Simulation summary

Formula; System; Functional; Remark; Result
reaction ZrCpCl3* → Zr(cyclo[CCHCHCHCH])Cl3* + H* on Al-terminated D023-ZrAl3(110); -; r²SCAN+rVV10//rev-vdW-DF2; this method puts whole depositions too far uphill; energy of reaction with all species adsorbed separately -0.29 eV
reaction Zr(CH3)Cp2* → ZrCp2* + CH3* on Si-terminated ZrSi2(021) (axes c < a < b); -; RPBE//rev-vdW-DF2; this method puts whole depositions too far uphill; energy of reaction with all species adsorbed separately -1.25 eV
reaction Cu(acac)* → Cu(CH3C(O)CHC(CH2)O)* + H* on Al/Cu-terminated θ-CuAl2(101); acac: acetylacetonate; r²SCAN+rVV10//rev-vdW-DF2; this method puts whole depositions too far uphill; energy of reaction with all species adsorbed separately 0.29 eV
bare C-type (bixbyite) In2O3(111); "etch step *InBr + HBr(g) → *InBr-Br + H (on 1 O), where Br is shared with In (HBr splitting its H-Br bond; once the site has reacted with 1 HBr), simulation box with 1.78 nm² in-plane area"; rev-vdW-DF2//r²SCAN+rVV10; "not checked against measurements; other bonds change too; the product isn't quite the equation's"; ΔE_rxn from isolated reactants to product -2.04 eV
CCCHCHCC* dissociation into CCHCHCC* and C* on Ir(100); -; rev-vdW-DF2; not checked against measurements; energy of reaction with all species adsorbed separately 0.00 eV
amorphous Si36F8O68 representing fluorosilicate glass (SiOF) with 7 at.% F; reaction Si-F + H2S → Si-SH + HF of one molecule with one Si-F bond, one representative site, reacting bond 1.58 Å, attacked Si coordinated by F (1.58 Å) and 3 O (1.61, 1.61, 1.61 Å), leaving F by 1 Si; r²SCAN+rVV10; "this method missed its lab check on reaction energies; the glass is a bond-switching model"; E(reacted glass) + E(gas-phase by-product) − E(pristine glass) − E(gas-phase reactant) 1.00 eV
AlH(CH3)2* → AlH(CH3)* + CH3* on the (110) face of RhAl, Al/Rh-terminated, with 5.9 Cl nm⁻² preadsorbed; slab area 1.01 × 10⁻¹⁴ cm² per cell; RPBE//rev-vdW-DF2; "this method puts whole depositions too far uphill; a bond is so stretched that an adsorbate may be little more than its pieces; the layer rearranges into a higher form than its reference, and a lower one may exist; it may split as it lands"; energy of reaction with all species adsorbed separately -0.10 eV
Ru(10-10) with a terrace F density of 9.8 per nm²; etch step *RuO2 + *F → RuO2F(g) (the Ru is an adatom, and takes F from the terrace), periodic surface cell, 0.92 nm² in area; RPBE//r²SCAN+rVV10; "not checked against measurements; its electronic state is in doubt; r2SCAN+rVV10's magnetism here may be an artefact; the open-shell product is less sure"; "reaction energy including product desorption 1.97 eV; desorption energy of the product molecule 1.98 eV; energy to desorb the gaseous product from its lowest-energy adsorbed form found 2.66 eV"
step Al(CH3)2Cl2* → Al(CH3)Cl2* + CH3* on the (001) surface of η2-CuAl (b < c < a) with Al/Cu termination; -; rev-vdW-DF2; this method puts whole depositions too far uphill; energy of reaction with all species adsorbed separately -0.54 eV
decomposition of adsorbed CoH(PF3)3 to adsorbed CoH(PF3)2 and adsorbed PF3 on the Co(0001) surface; -; rev-vdW-DF2; this method puts whole depositions too far uphill; energy of reaction with all species adsorbed separately -0.06 eV
fivefold-coordinated site on the α-AlF3 (01-12) surface; "ligand transfer F* + BCl3 → Cl* + BFCl2, which hands Cl to a top Al atom (originally bonded to 5 F; already with 2 Cl in place of as many F), periodic surface cell, 1.92 nm² in area"; HSE06-D3(BJ)//r²SCAN+rVV10; "not checked against measurements; other bonds change too; the ligand ends on another atom"; energy change of reaction, separated reactants to products after desorption -0.42 eV
reaction Al(N(CH3)2)(acac)* → Al(N(CH3)2)* + acac* on Al-terminated Ni2Al3(10-11); acac: acetylacetonate; r²SCAN+rVV10//rev-vdW-DF2; this method puts whole depositions too far uphill; energy of reaction with all species adsorbed separately 0.32 eV
a-SiO2 with a free-OH surface coverage of 1.4 groups/nm²; etch step (*O)3SiF + HF(g) → (*O)2SiF2 + *OH (HF breaking the Si-O back bond, with a neighbouring group of the surface as the proton's relay), attack on the 1.63 Å bond of the Si with pre-reaction bonds to F (1.58 Å) and O (1.63, 1.63, 1.65 Å), in a cell of 1.45 nm²; HSE06-D3(BJ)//r²SCAN+rVV10 with a ωB97M-V cluster correction; "not checked against measurements; one patch of a glass that a learned potential made; one site of one small amorphous model; other bonds change too; the surface is metastable, as it has a lower form"; ΔE_rxn from isolated reactants to product -1.25 eV
reaction Hf(CH3)(NH2)Cp2* → Hf(CH3)Cp2* + NH2* on Hf/N-terminated HfN(100); -; optB88-vdW//rev-vdW-DF2; this method puts whole depositions too far uphill; energy of reaction with all species adsorbed separately 0.43 eV
amorphous GeSe network; reaction Ge-Se + CH3OH → Ge-OCH3 + H-Se of one molecule with one Ge-Se bond, for a representative 2.4 Å Ge–Se bond, attacked Ge coordinated by 2 Se and 2 Ge, leaving Se by 2 Ge, Ge–Se–Ge angle 96°; r²SCAN on r²SCAN+rVV10 geometries; "the same calculation in r2SCAN+rVV10 missed its lab check on reaction energies; a learned potential made the glass; the search may have missed a lower form"; overall reaction energy from the free gas molecule and guest-free glass to the product (negative if downhill) 1.59 eV
Si0.5Ge0.5(100)-(2×1), with one F on each dimer atom; "etch step (*Si)SiF3 + *Ge-F → *Si-*Ge + SiF4(g), where the two that stay were already bonded before the step (SiF4 leaving, with a neighbour's F; once the site has reacted with 2 F2), at the Si that starts bonded to F at 1.56, F at 1.58, F at 1.60 and Si at 2.33 Å, whose 2.33 Å bond breaks, 1.22 nm² cell"; HSE06-D3(BJ)//r²SCAN+rVV10; "not checked against measurements; may include the relief of strain in an etched pit; one random arrangement of the alloy"; energy change to the adsorbed products prior to desorption 0.00 eV
hydroxylated monoclinic ZrO2(-111) with 2.3 terminal OH, 2.3 bridging OH and 2.3 H2O per nm²; reaction O-H* + SiH3(NiPr2) → O-SiH3* + HNiPr2 (first ligand exchange), slab model with a 1.33 nm² lateral cell; rev-vdW-DF2//r²SCAN+rVV10; not checked against measurements; E_rxn at the most stable site found (separated products vs. separated reactants) -0.88 eV
bare (001) surface of β-Mo2N; etch step ClF3(g) → Cl (on 2 Mo) + 3 F (each on 1 Mo) (ClF3 breaking its Cl-F bond), periodic surface cell, 1.44 nm² in area; r²SCAN+rVV10; "not checked against measurements; its electronic state is in doubt; r2SCAN+rVV10's magnetism here may be an artefact; the surface is metastable, as it has a lower form"; reaction energy referenced to the separated reactants -13.24 eV
dissociation of adsorbed OOH into adsorbed O2 and H on Pt(111); -; rev-vdW-DF2; not checked against measurements; energy of reaction with all species adsorbed separately -0.03 eV
reaction EtCpH* → (EtCp)* + H* on Al/Ru-terminated RuAl(110); EtCpH: 1-ethylcyclopentadiene; RPBE//rev-vdW-DF2; not checked against measurements; energy of reaction with all species adsorbed separately -0.32 eV
Si(100)-(2×1), with one F on each dimer atom; "etch step (*Si)2SiF2 + Br(g) → (*Si)SiBrF2 + *Si• (Br• breaking the Si-Si back bond; once the site has reacted with 1 F2), 1.18 nm² cell"; RPBE//r²SCAN+rVV10; "not checked against measurements; without the halogen atom's spin-orbit coupling"; minimum ΔE_rxn over the sites sampled (separated reactants → product) -0.98 eV
bare Ta(110); reaction SiHMe3 → SiMe3* + H* (dissociative adsorption), 1.23 nm² cell; rev-vdW-DF2//r²SCAN+rVV10; not checked against measurements; "energy of reaction, from isolated reactants to product -1.91 eV; best-site reaction energy, separated reactants to product (best of the sites found) -2.03 eV"
SiCl3N(C(CH3)(NCH3))(CH3)* → Me-amd* + SiCl3* on the Co/Si-terminated CoSi2(110) surface; Me-amd: N,N'-dimethylacetamidinate; optB88-vdW//rev-vdW-DF2; "not checked against measurements; a lower, chelated state may have been missed"; energy of reaction with all species adsorbed separately -1.45 eV
H2O* → OH* + H* on EtCp-precovered Mo(110) (2.3 EtCp/nm²); slab area 1.75 × 10⁻¹⁴ cm² per cell; RPBE//rev-vdW-DF2; not checked against measurements; energy of reaction with all species adsorbed separately -1.28 eV